Simulation summary

PbHfO3/KNbO3 grown on PbHfO3(001) | a dielectric-dependent hybrid + SOC (remark: this method failed a lab check: barrier for electrons) | conduction-band offset (KNbO3 minus PbHfO3): -1.284 eV
AlGaAs (Al content 6.25%)/InGaP (In content 25%) grown on GaAs(001) | HSE06 + SOC | conduction-band offset (In0.25Ga0.75P minus Al0.0625Ga0.9375As): 0.207 eV | valence-band offset (Al0.0625Ga0.9375As minus In0.25Ga0.75P): 0.338 eV | calculated band gap E_g of Al0.0625Ga0.9375As: 1.373 eV | calculated band gap E_g of In0.25Ga0.75P: 1.919 eV